DFT results

1. cubic aluminum (space group Fm$\bar{3}$m), Re solute–vacancy exchange jump into a neighboring Al site, 2.83 Å jump with fractional vector 0, 0.5, 0.5: LAK + a wind-force scattering model (remark: the same calculation in r2SCAN missed its lab check; may depend on the cell's size) electromigration wind-force coefficient K, Z*$_{wind}$ × ρ, with j parallel to the jump vector (negative = force in the direction of electron flow) -1564 micro-ohm cm
2. BO/Ru(10$\bar{1}$5): rev-vdW-DF2 (remark: this method missed its lab check) formation energy (gas-phase references: BH$_{3}$, H$_{2}$O, H$_{2}$) -3.13 eV
3. α-cristobalite SiO2(101) with 4.9 single silanols per nm², reaction O-AlMe2* → O-Al(CH2)* + CH4 (hydrogen transfer between ligands; following O-H* + AlMe3 → O-AlMe2* + CH4; the grafted Al is bonded to one O and one OH of the surface), 1.63 nm² cell: r2SCAN+rVV10 ZPVE correction to the activation barrier -0.13 eV
4. Sc-doped rutile TiO$_{2}$ with 2 Sc replacing Ti and 1 O vacancy per 8 formula units, lowest arrangement found, stress-free, space group Imm2, the ideal rutile cell's axes a ≤ b: LDA (remark: the same calculation in PBEsol on the r2SCAN+rVV10 structure missed its lab check) optical relative permittivity parallel to a 5.84, relative permittivity at optical frequencies for E ∥ b 5.84, cc component of the high-frequency dielectric tensor ε$_{∞}$ 6.52
5. zinc-blende indium(III) phosphide (space group F$\bar{4}$3m), P$_{\mathrm{i}}$ defect, charge 0, spin 1/2, about Cs symmetry, nucleus: P with 4 In at 2.55 to 2.58 Å, 3.4 Å from the atom with the most spin, mean of 2 alike: PBEsol on HSE06 geometries net spin within the atom's Voronoi cell 0.024 electrons
6. gas-phase dissociation GaCl2(StBu) → GaCl2 + StBu: r2SCAN-D4//ωB97X-D3(BJ) (remark: not checked against measurements) energy required to break the bond at T = 0 K 3.24 eV
7. InGaZnO4 (space group P2/m), N on O's site next to a vacancy of O, with its cations ordered, on the O site with 2 Ga + 2 Zn neighbours at a mean 2.03 Å and the O site with 3 In + 1 Zn neighbours at a mean 2.12 Å, net spin 0 μB at charge +3 and 1 μB at charge +2: DD-r2SCAN (remark: one charge is never the lowest (negative U); a lower electronic state was found; the pair isn't bound at some charges; one vibration describes it poorly; such barriers missed their lab check, and real ones can be far lower) ΔE$_{b}$ for hole capture, q = +2 (classical, from potential energy curves along the configuration coordinate) 0.85 eV
8. BuPO3H2 adsorbed on Mo(110), with half a layer of O in threefold hollows (2×1), coverage 0.55 per nm², reacted: split into C4H10PO3 (on Mo) and H (on O), 1 O-H bond opened: r2SCAN+rVV10 (remark: not checked against measurements; other products may be lower) adsorption energy with surface reaction, referenced to the gas-phase molecule (exothermic negative) -2.72 eV
9. an isolated pair of neutral He and Rb atoms, lowest electronic state found, relative to the separate atoms: scalar-relativistic CCSD(T) (remark: not checked against measurements) interaction energy at a separation of 2.2 Å 0.490 eV, interaction energy at a separation of 2.4 Å 0.291 eV, interaction energy at a separation of 2.6 Å 0.192 eV, interaction energy at a separation of 2.8 Å 0.138 eV, interaction energy at a separation of 3 Å 0.104 eV, interaction energy at a separation of 3.25 Å 0.075 eV
10. gas-phase reaction HfCl3(OiPr) → HfCl3 + OiPr: CCSD(T)//PBE0-D3(BJ) (remark: not checked against measurements) bond-breaking enthalpy at 298 K 537.9 kJ/mol
11. amorphous MoO$_{3}$ surface bearing 4.1 OH groups per square nanometer, a model of the native oxide on Mo metal, reaction O-H* + Ru(tmm)(CO)3 → O-Ru(CO)3(tmm·H)* (Ru(tmm)(CO)3 = tricarbonyl(trimethylenemethane)ruthenium) at a full inhibitor layer of 3-hexyne (bound by hexyne + H* → C6H11*; 2.7 per nm²), 1.46 nm² cell: HSE06-D3(BJ)//r2SCAN+rVV10 (remark: not checked against measurements; one patch of a glass that a learned potential made) reaction energy from the separated reactants to the adsorbed products 0.47 eV
12. polar o-HfO$_{2}$ with 6.25% of the cations replaced by Al and 1.56% of the O sites left vacant as compensation, (001) film at -3% biaxial strain, one quasi-random Hf30Al2O63 cell, uniform polarization reversal through the tetragonal structure: r2SCAN (remark: the same calculation in r2SCAN+rVV10 missed its lab check; real films switch at far lower fields) intrinsic E$_{c}$ from the steepest slope of the path (forward) 15.4 MV/cm, intrinsic coercive field from the maximum slope of the switching path, backward 14.0 MV/cm
13. an isolated pair of neutral Rb and Tc atoms, lowest electronic state found, head-on collision, by centre-of-mass energy: scalar-relativistic LDA (remark: not checked against measurements) minimum approach distance at an energy of 1 eV 1.980 Å, minimum approach distance at an energy of 3 eV 1.846 Å, minimum approach distance at an energy of 10 eV 1.643 Å, minimum approach distance at an energy of 30 eV 1.416 Å, minimum approach distance at an energy of 100 eV 1.142 Å, minimum approach distance at an energy of 300 eV 0.902 Å
14. 2H-molybdenum disulphide (space group P6$_{3}$/mmc), C$_{\mathrm{S}}$–C$_{\mathrm{S}}$ complex, 2H polytype, at the measured lattice, charge 0: r2SCAN average Bader charge of 3 Mo atoms 1.8 Å from the defect center 1.39 e, average Bader charge of 12 S atoms 3.5 Å from the defect center -0.65 e
15. tetragonal molybdenum disilicide (space group I4/mmm), unsupported (001) film with a thickness of 0.78 nm, made, 6 atomic layers, both faces Si-terminated and cut 1.29 Å above the next Mo layer, 300 K, current along [110]: RPBE on rescaled r2SCAN geometries (remark: not checked against measurements; very sensitive to the Fermi level) ballistic conductance per unit width G/W 3.51 G₀/nm, area-specific ballistic conductance G$_{bal}$/A 0.345 ×10¹⁵ S/m², Sharvin conductance per unit area relative to the bulk value 2.98, (σ/τ)/(σ/τ)_bulk at equal constant τ 2.29
16. gaseous Sb(SH)3, name: tris(sulfanyl)antimony: CCSD(T)//ωB97X-D3(BJ) (remark: not checked against measurements) vertical IP 9.12 eV, adiabatic ionization potential 8.77 eV, EA_v 0.12 eV, adiabatic electron affinity (AEA) 1.15 eV, negative-ion vertical detachment energy 2.66 eV
17. β-Si$_{3}$N$_{4}$(0001) surface with 6.0 NH$_{2}$/nm² and 6.0 NH/nm², reaction N-H* + SiMe3(NC4H8) → N-SiMe3* + pyrrolidine (first ligand exchange), 1.50 nm² cell: RPBE//r2SCAN+rVV10 (remark: r2SCAN+rVV10 missed its lab check on barriers) surface reaction barrier from the adsorbed reactant, E$_{act}$ 2.13 eV, saddle-point energy relative to the separated reactants 2.49 eV, ΔE‡_rev (adsorbed products) 2.05 eV, overall barrier height, largest energy difference between any state and a later, higher one, counting desorption 2.58 eV
18. CH3CHCHC(CH3)O adsorbed on Al/Ni-terminated NiAl(110): rev-vdW-DF2 (remark: this method missed its lab check on binding energies) free energy of adsorption with harmonic vibrational contributions at 200 °C and 10 Pa 0.15 eV, free energy of adsorption with harmonic vibrational contributions at 300 °C and 10 Pa 0.45 eV, free energy of adsorption with harmonic vibrational contributions at 400 °C and 10 Pa 0.76 eV
19. amorphous indium gallium oxide with an atomic In:Ga ratio of 2:1, O atom (bonded to 1 In and 2 Ga; 2.89 Å from the defect) at interstitial H (charge -1; as H on metal; nearest metals Ga at 1.5 Å, Ga at 2.6 Å, Ga at 2.9 Å, In at 2.9 Å and In at 3.3 Å): r2SCAN (remark: not checked against measurements; a learned potential made the glass; usually not the lowest form at this charge; includes a lasting rearrangement of the glass; without the cell's charged background, about 0.2 eV higher per unit of positive charge; with the core hole its sign may differ) initial-state oxygen 1s core-electron binding energy minus its mean value in the film without defects 0.13 eV, initial-state chemical shift of the O 1s XPS binding energy from the same atom's defect-free value -0.17 eV
20. Si dangling bond (backed by one Ge, one O and one Si) with added CH3 near the interface of HfO2/SiO2 on Si0.75Ge0.25(001) strained to Si, 0.6 Å into the Si0.75Ge0.25 from interface 1, the upper (001) face of Si0.75Ge0.25 against SiO2: HSE06 (remark: one site in one model; the site was built around H, so may be tight; a lower structure may be missing; not checked against measurements) passivation reaction energy (negative if exothermic) exchanging atoms with graphite and H2 molecules (Fermi level at mid-gap of Si0.75Ge0.25) -1.58 eV, passivation reaction energy (negative if exothermic) from CH4, releasing 1/2 H2 (Fermi level at mid-gap of Si0.75Ge0.25) -0.21 eV
21. amorphous Al$_{2}$O$_{3}$ with an amorphous HfO$_{2}$ overlayer, O atom (bonded to 3 Hf at 2.06 to 2.22 Å; 1.7 Å from the defect's centre; 2.6 Å into the amorphous HfO2 from the interface) at an O vacancy (charge +2; 4.1 Å into the amorphous HfO2 from the interface) in a stack: HSE06 ΔSCF (remark: atoms' shifts narrowly missed their lab check; one small model of the interface) O 1s core-level shift relative to the same atom in the defect-free structure 0.63 eV
22. free-standing slab model of the anatase (I41/amd) TiO$_{2}$ (110) surface containing 12 cation layers, with 1 H2O taken up on each face per 25 Å² cell: one-shot HSE06 on r2SCAN+rVV10 orbitals and geometries (remark: not checked against measurements; sensitive to the arrangement of H) IE shift vs. bare film (from bulk E$_{v}$, avg. of both faces) 0.57 eV
23. gaseous AlH(SiMe3), name: hydrido(trimethylsilyl)aluminium: ωB97M-V//ωB97X-D3(BJ) energy of the relaxed cation relative to the cation at the neutral geometry -0.81 eV, energy of the relaxed anion relative to the anion at the neutral geometry -0.47 eV
24. alpha-germanium, K$_{\mathrm{Ge}}$ defect: DD-RSH-CAM (remark: a further charge may be stable; a charge may not be stable; this method missed its lab check) lowest stable charge state -3 e
25. bare TiN(100), reaction Mo(NtBu)2(NMe2)2 → Mo(NtBu)2(NMe2)* + NMe2* (Mo(NtBu)2(NMe2)2 = bis(tert-butylimido)bis(dimethylamido)molybdenum) at a full inhibitor layer of butylphosphonic acid (bound by BuPO3H2 → PC4H10O3* + ½ H2; 5.6 per nm²), less one molecule per cell,, 1.78 nm² cell, gas at 10 Pa: transition-state theory on optB88-vdW//r2SCAN+rVV10 (remark: not checked against measurements; from a constrained structure, not a true saddle; with estimated vibrations) base-10 logarithm of the unimolecular rate constant from the adsorbed state in s⁻¹ at 250 °C -61.5
26. gaseous Ir(iPr-amd)(CO), name: carbonyl(N,N'-diisopropylacetamidinato)iridium: binary-encounter-Bethe (BEB) theory on Hartree-Fock orbitals with an ωB97M-V threshold (remark: not checked against measurements; Hartree-Fock's electronic state may differ from DFT's) total electron ionization cross section at 8 eV 0.263 Å², total electron ionization cross section at 10 eV 1.10 Å², total electron ionization cross section at 12 eV 2.31 Å², total electron ionization cross section at 15 eV 4.99 Å², total electron ionization cross section at 20 eV 11.6 Å², total electron ionization cross section at 30 eV 21.9 Å²
27. wurtzite AlN (space group P63mc), interstitial C, charge -2: r2SCAN Bader charge of one N atom 1.5 Å from the defect center -1.91 e, Bader charge of one Al atom 1.8 Å from the defect center 2.35 e, average Bader charge of 2 Al atoms 1.9 Å from the defect center 2.41 e, Bader charge of one Al atom 2.0 Å from the defect center 2.41 e, Bader charge of one N atom 2.6 Å from the defect center -2.38 e, average Bader charge of 2 N atoms 2.8 Å from the defect center -2.40 e
28. TiO$_{2}$ (rutile), (001) film strained 50% of the way to the lattice of RhO2, space group P42/mnm, the ideal rutile cell's axes a ≤ b, single domain at 0 K and fixed strain: r2SCAN+rVV10 with PBEsol's Born charges and ε∞ (remark: this method missed its lab check; functionals disagree over twofold along one direction; undoped rutile TiO2 comes out much too soft) orientationally averaged static dielectric constant 227, static ε$_{r}$ perpendicular to the film surface 304, total (electronic + ionic) dielectric constant along a 188, ε$_{b}$(0) 188, static permittivity ε$_{c}$ 304
29. reaction SiFN(CH$_{3}$)$_{2}$* → N(CH$_{3}$)$_{2}$* + SiF* on Ni-terminated δ-Ni$_{2}$Si(100) (axes b < a < c): RPBE//rev-vdW-DF2 (remark: not checked against measurements) ΔE$_{r}$ (each adsorbed species calculated separately) 0.39 eV
30. gas-phase dissociation IrCp(CO)2 → Ir(CO)2 + Cp: ωB97M-V//ωB97X-D3(BJ) (remark: not checked against measurements) energy required to break the bond at T = 0 K 4.02 eV
31. electron-impact ion-pair formation from gas-phase SiH(OH)$_{3}$ yielding SiH(OH)$_{2}$⁺ and OH⁻: B2GP-PLYP-D3(BJ)//ωB97X-D3(BJ) (remark: not checked against measurements) thermochemical threshold at 0 K 10.80 eV
32. polar orthorhombic Pca2₁ Hf$_{0.5}$Zr$_{0.5}$O$_{2}$ with a proton bound to O at the 180° domain wall on (010), with the tetragonal pattern kept and the polar layers in register, cations ordered in planes that alternate along c, charge +1, defect at (0.25, 0.75, 0.25) of the non-polar parent's cell, 3-fold O site, one defect per 53 Å² of wall: LDA on r2SCAN+rVV10 geometries (remark: not checked against measurements; the proton changes its anion as the wall passes; a lower form on the path isn't counted; uncorrected for its images' field, which can attract the wall) defect–domain-wall binding energy (positive = attractive) -0.003 eV